DFT results

DFT (r2SCAN) gives a substitutional Ga impurity at the Al site in NbRu2Al in P4/mmm (with 25% gallium) a density of states within about 0.4 eV of the Fermi level of 0.277 states/eV per atom.
DFT (PBE) gives bcc elemental iron in Im-3m a density of states within about 0.4 eV of the Fermi level of 0.921 states/eV per atom, a spin polarisation near the Fermi level of 28.15 % and a largest spin moment on one atom of 2.279 μB. Measurements on Fe (Im-3m) find an ordered moment of 2.2 μB (bcc, for Fe, 0 K, neutron diffraction).
rev-vdW-DF2 predicts that Br substituting for Se in PtSeTe in P3m1 (1 in 9) has a density of states within about 0.4 eV of the Fermi level of 0.354 states/eV per atom.
revTPSS predicts that a substitutional Sn impurity at the Al site (site 4 of 4) in TiTaAl4 in Amm2 (substitution level 1/24) has a density of states within about 0.4 eV of the Fermi level of 0.451 states/eV per atom.